Within DFT-PBEsol, Nb substituting for Sc in Sc4RuIr3 in I4/mmm (1 in 16) (remark: doubtful) is found to have a substitution energy E_sub of 0.80 eV.